Q: What does r2SCAN with a full core hole give for an O atom (neighbours Ga at 1.84 Å (which has 4 O), Zn at 1.98 Å (4 O), Zn at 2.15 Å (4 O), In at 2.20 Å (5 O)) in amorphous InGaZnO4 (cooled at 270 K/ps) (defect-free, quenched sample 2, 1 eV broadening, energy scale calibrated to ZnO's measured peak) (remark: such values missed their lab check; a learned potential made the glass)?
A: The E_onset (O K-edge, σ = 0.25 Mb) is 532.23 eV, the spectral centroid Ec of the oxygen K-edge absorption in the range 528 to 548 eV is 538.78 eV, the 1st peak energy in O K-XANES (of 3 peaks) is 534.1 eV, the O K-edge absorption peak energy (2nd of 3 peaks) is 538.0 eV and the energy of the 3rd of 3 peaks in the O K-edge XAS spectrum is 543.3 eV.